First-principles data

Task: estimate the HSE06 result for the Mg_Al-Zn_Al complex in corundum (aluminum(III) oxide) (charge +1, spin 3/2, about C1 symmetry, nucleus: Al with 6 O at 1.83 to 1.99 Å, 6.6 Å from the atom with the most spin) (remark: the isotropic part lacks core polarization).
Answer: principal ²⁷Al hyperfine value (smallest in size) -7.31 MHz, principal ²⁷Al hyperfine value (middle in size) -8.33 MHz and principal ²⁷Al hyperfine value (largest in size) -8.60 MHz

Task: estimate the PBEsol on HSE06 geometries result for In on Hf's site (charge -1; 0.6 Å into the amorphous HfO2 from the interface; nearest its centre are In at 0.0 Å, O at 2.0 Å and O at 2.0 Å) in a stack of a-HfO2/a-InGaZn4O7 stack (remark: atoms' shifts narrowly missed their lab check; one small model of the interface).
Answer: initial-state O 1s binding-energy shift caused by the defect (one atom 2.0 Å from the defect's centre, the lower in value of 2 sorts there) -0.26 eV, initial-state O 1s binding-energy shift caused by the defect (one atom 2.0 Å from the defect's centre, the higher in value of 2 sorts there) -0.15 eV, initial-state O 1s binding-energy shift caused by the defect (one atom 2.1 Å from the defect's centre, the lower in value of 2 sorts there) -0.37 eV, initial-state O 1s binding-energy shift caused by the defect (one atom 2.1 Å from the defect's centre, the higher in value of 2 sorts there) -0.30 eV, initial-state O 1s binding-energy shift caused by the defect (one atom 2.3 Å from the defect's centre) -0.28 eV and initial-state Zn 2p binding-energy shift caused by the defect (one atom 3.1 Å from the defect's centre, the lower in value of 2 sorts there) -0.32 eV

Task: estimate the transition-state theory on RPBE with PBEsol's prefactor result for isolated Co(ads) at step B (triangular microfacet) of Ru(0001) (remark: the same calculation in r2SCAN+rVV10 missed its lab check on barriers; the prefactor is assumed, and may be tenfold off).
Answer: rate per path of descending the step by exchange (25 °C) 0.55 s⁻¹, rate per path of descending the step by exchange (100 °C) 200 s⁻¹, rate per path of descending the step by exchange (250 °C) 170000 s⁻¹ and rate per path of descending the step by exchange (400 °C) 7.3e+06 s⁻¹

Q: What does RPBE//rev-vdW-DF2 give for the dissociation of adsorbed SiHCl3 into adsorbed SiHCl2 and adsorbed Cl on the Si-terminated (10-12) surface of NbSi2 precovered with 9.1 Cl per nm² (periodic surface cell of 1.53 square nanometres) (remark: the layer has a lower arrangement that the search missed; the surface itself rearranges; counts from the reactant's rearranged layer; the top may be too high, as its layer is in a higher form than the reactant's; the search may have missed a lower arrangement of the layer; may include a further rebuilding of the surface)?
A: The energy of the transition state relative to the gas-phase reactant is 3.61 eV.

Task: estimate the transition-state theory on r2SCAN+rVV10 result for isolated In(ads) at step B (triangular microfacet) of Zn(0001) (remark: this method missed its lab check on barriers; only a scale, as the barrier is under 3 kT).
Answer: rate per path of hopping along the step's foot (25 °C) 8.1e+10 s⁻¹, rate per path of hopping along the step's foot (100 °C) 1.3e+11 s⁻¹, rate per path of hopping along the step's foot (250 °C) 2.3e+11 s⁻¹ and rate per path of hopping along the step's foot (400 °C) 3.1e+11 s⁻¹

Task: estimate the PBEsol on r2SCAN geometries result for W_i in amorphous LaAlO3 (+2 charge state, Fermi level at the middle of the gap, averaged over supercells using the most stable site in each) (remark: not checked against measurements; a learned potential made the glass).
Answer: solution energy (against bulk W) 2.89 eV and solution energy (against a free W atom) -6.25 eV

Task: estimate the harmonic transition-state theory on RPBE//rev-vdW-DF2 result for the reaction MoI4* + H* → MoI3* + HI* on Mo(110) precovered with 10.7 H per nm² (periodic surface cell of 1.12 square nanometres) (remark: it may split as it lands; the barrier may be too high, as the path starts above the reactants' lowest state; close to its periodic image, so may depend on the cell's size; only an estimate, as no saddle converged; may be too fast, as any rise to the separated fragments isn't counted).
Answer: log10 of the forward rate constant in s⁻¹ (200 °C, per site at unit coverages) -11.2, log10 of the forward rate constant in s⁻¹ (300 °C, per site at unit coverages) -6.9 and log10 of the forward rate constant in s⁻¹ (400 °C, per site at unit coverages) -3.9

Q: What does RPBE//rev-vdW-DF2 give for Al(CH3)3 on Rh(111) with 11.9 preadsorbed Al atoms per nm² (periodic surface cell of 1.01 square nanometres) (remark: the same calculation in rev-vdW-DF2 missed its lab check on clean surfaces; an adsorbed state may be short-lived; the search may have missed a lower arrangement of the layer; it binds differently on the clean surface)?
A: The change in adsorption energy from the clean surface (positive if weaker) is 1.00 eV.

Q: What does r2SCAN give for 1.4×10²¹ cm⁻³ S-doped GaAlAs2 (P-4m2 host, As-site dopant fraction 6.25%) (ordered alloy, periodically repeated neutral dopants, lattice constants fixed at the undoped r2SCAN values, no SOC) (remark: not checked against measurements)?
A: The energy of the conduction valley at Γ relative to the band edge (undoped host) is 0.074 eV, the change on doping in the energy of the conduction valley at Γ relative to the band edge is -0.117 eV, the energy of the conduction valley at 0.94 of the way from Γ to M relative to the band edge (undoped host) is 0.303 eV and the change on doping in the energy of the conduction valley at 0.94 of the way from Γ to M relative to the band edge is 0.055 eV.

Task: estimate the DD-RSH-CAM result for Li_Zr in tetragonal zirconium(IV) silicate [I4_1/amd, #141] (remark: a further charge may be stable).
Answer: highest stable charge 3 e and lowest stable charge -3 e

Task: estimate the LC-ωPBE-D3(BJ)/SMD//B3LYP-D4 result for aqueous H2O2/F⁻ oxidation of the Ge-Si bond in a GeH2(OH)-SiH3 cluster representing SiGe (3 extra explicit H2O, preassociated etchant at 1 mol/L, multistep oxidation) (remark: this method missed its lab check; ωB97M-V's barriers for Ge and SiGe are far above those from measured etch rates).
Answer: Gibbs energy barrier at 25 °C (largest rise from the reactants or any minimum reached first) 104.3 kJ/mol and log10 of the Eyring rate per bond in s⁻¹ (25 °C, 1 mol/L of preassociated etchant) -5.5

Q: What does optB86b-vdW on r2SCAN geometries give for Bi impurity in cubic elemental tantalum [Im-3m, #229] (remark: the same calculation in r2SCAN missed its lab check on differences between solutes)?
A: The equilibrium activation energy of diffusion by vacancies, from its most stable site is 3.61 eV.

Task: estimate the r2SCAN result for a Zn atom (bonded to 4 O; 3.85 Å from the defect) at an O vacancy holding one H (charge -1; as H on metal; the missing O was bonded to 2 Ga and 1 Zn; nearest metals Ga at 1.4 Å, Ga at 2.0 Å, Zn at 2.0 Å, Ga at 3.3 Å and Ga at 3.5 Å) in amorphous Ga-Zn oxide (Ga:Zn = 1:1) (remark: not checked against measurements; a learned potential made the glass; metals trap two of the electrons; includes a lasting rearrangement of the glass; without the cell's charged background, about 0.2 eV higher per unit of positive charge; with the core hole its sign may differ).
Answer: initial-state Zn 1s binding-energy shift (relative to its element's mean in the defect-free film) -0.38 eV and initial-state Zn 1s binding-energy shift (relative to the same atom without the defect) 0.04 eV

Q: What does DD-r2SCAN give for the O_C-S_C complex in 4H-carborundum [P6_3mc, #186] (lowest-energy configuration for each charge state) (remark: not checked against measurements)?
A: The lowest principal value of the elastic dipole (positive if it expands the crystal) (charge 0) is 8.7 eV, the middle principal value of the elastic dipole (positive if it expands the crystal) (charge 0) is 20.7 eV and the highest principal value of the elastic dipole (positive if it expands the crystal) (charge 0) is 35.5 eV.

Q: What does r2SCAN-D4/SMD//B3LYP-D4 give for the Si-Si bond oxidation of SiH3-SiH3 (silicon cluster model) by HO2⁻ in aqueous solution (1 explicit waters beyond the reactants, c(etchant) = 1 mol/L, multistep oxidation) (remark: this method missed its lab check; in ωB97M-V/SMD it lies below a neighboring minimum, so is no barrier from that side; with so few waters the separated reactants lie too high, so the etchant seems too reactive)?
A: The Gibbs energy of the first transition state relative to the separated reactants (Si-O forms, 25 °C) is 23.7 kJ/mol.

Q: What does r2SCAN give for an In atom (bonded to 5 O and 1 H; to 6 O without the defect; 2.20 Å from the defect) at an O vacancy holding one H (charge -1; as H on metal; the missing O was bonded to 1 In and 2 Ga; nearest metals Ga at 1.8 Å, Ga at 2.0 Å, In at 2.4 Å, Ga at 2.8 Å and In at 3.1 Å) in non-crystalline In-Ga oxide of metal composition In:Ga = 2:1 (remark: such values missed their lab check, which had only other elements; a learned potential made the glass; it may ionize in a larger cell; metals trap two of the electrons, and in HSE06 such forms are almost never as stable as charge +1)?
A: The quadrupole coupling C_Q of ¹¹⁵In is 140 MHz and the field-gradient asymmetry η is 0.51.